DFT results

With GGA-PBEsol, we obtain for MoCu3Se4 (P-43m) a density of states N(E) averaged over approximately EF ± 0.2 eV of 0.841 states/eV per atom, a Hill-averaged shear modulus GH of 17.17 GPa, a polycrystalline Young's modulus (Hill) of 44.42 GPa, an elastic stiffness c11 of 56.70 GPa, an elastic stiffness c12 of 25.37 GPa and an elastic stiffness c44 of 18.26 GPa.
Calculations on Ti3Co7 (C2/m) with r²SCAN yield a density of states N(E) averaged over approximately EF ± 0.2 eV of 0.886 states/eV per atom.